Calculated properties

formula, functional, remark, result
"melt-quenched amorphous In2O3-ZnO-HfO2-SnO2 (37.9 mol% In2O3, 11 mol% HfO2 and 11 mol% SnO2, balance ZnO)", r2SCAN+rVV10, a learned potential made the glass, mass per unit volume 6.779 g/cm³; elastic modulus 107 GPa; average cation CN 5.30; average bond length d_avg 2.107 Å; per-atom formation energy -1.90 eV per atom
"melt-quenched amorphous Ga2O3-SnO2-ZnO (26.4 mol% ZnO and 25.8 mol% Ga2O3, balance SnO2)", r2SCAN+rVV10, a learned potential made the glass, mass per unit volume 5.949 g/cm³; elastic modulus 120 GPa; average cation CN 5.08; average bond length d_avg 1.991 Å; per-atom formation energy -1.82 eV per atom
"melt-quenched amorphous Lu2O3-Ta2O5 (50 mol% Ta2O5, balance Lu2O3)", r2SCAN with HSE06's shift, a learned potential made the glass, calculated optical band gap Eg from the Tauc plot 5.02 eV; index of refraction (n) for 633 nm light 2.038
"melt-quenched amorphous Ta2O5-ZrO2 (42.9 mol% Ta2O5, balance ZrO2)", r²SCAN, a learned potential made the glass, εs 19.0
amorphous Al52La20Si20Hf8 oxide, r2SCAN+rVV10, a learned potential made the glass, mass per unit volume 4.302 g/cm³; elastic modulus 105 GPa; average cation CN 4.98; average bond length d_avg 2.008 Å; per-atom formation energy -3.34 eV per atom
melt-quenched amorphous Zr0.47Hf0.31Si0.16Ti0.06O2, r²SCAN, a learned potential made the glass, εs 16.6
melt-quenched amorphous In0.48Sn0.45Ga0.07O1.725, r²SCAN, a learned potential made the glass, εs 14.8
melt-quenched amorphous Al0.48Hf0.42Si0.05Zr0.05OxNy (N/(N+O) = 0.33), r2SCAN with HSE06's shift, a learned potential made the glass, calculated optical band gap Eg from the Tauc plot 3.93 eV; index of refraction (n) for 633 nm light 2.098
amorphous Al65Zr23Hf6La6 oxide, r2SCAN+rVV10, a learned potential made the glass, mass per unit volume 4.496 g/cm³; elastic modulus 140 GPa; average cation CN 5.24; average bond length d_avg 1.983 Å; per-atom formation energy -3.40 eV per atom
"melt-quenched amorphous Ta2O5-BaO-SrO (43.5 mol% BaO and 11.6 mol% SrO, balance Ta2O5)", r2SCAN+rVV10, a learned potential made the glass, mass per unit volume 6.818 g/cm³; elastic modulus 62.4 GPa; average cation CN 6.38; average bond length d_avg 2.334 Å; per-atom formation energy -3.20 eV per atom
amorphous Si59Al30Zr11 oxide, r2SCAN with HSE06's shift, a learned potential made the glass, calculated optical band gap Eg from the Tauc plot 5.56 eV; index of refraction (n) for 633 nm light 1.587
melt-quenched amorphous Bi2O3-doped TiO2 (16.3 mol% Bi2O3), r2SCAN with HSE06's shift, a learned potential made the glass, calculated optical band gap Eg from the Tauc plot 3.58 eV; index of refraction (n) for 633 nm light 2.480